Simulation summary

formula	space group	method	ΔE_f [eV atom⁻¹]
Ca3In(BO3)3	R-3	r²SCAN	-2.85
Sr4Zn	Cmcm	r²SCAN	-0.08
Pt5InP	P4/mmm	r2SCAN+rVV10	-0.51
Sr2ScTaO6	P21/c	r²SCAN	-3.50
Sr2Bi2S5	Pnma	r2SCAN+rVV10	-1.35
ZnSiN2	I-42d	r²SCAN	-0.96
LaVGe3	P63/mmc	GGA-PBEsol	-0.64
ScSbS3	P21/m	r2SCAN+rVV10	-1.22
Mg2V4O9	C2/c	r2SCAN+U	-2.64
Ga2VSe4	P-3m1	r2SCAN+rVV10	-0.81
NaClF4	I4/mcm	r²SCAN	-1.49
BaCoTeO6	P312	r2SCAN+U	-1.70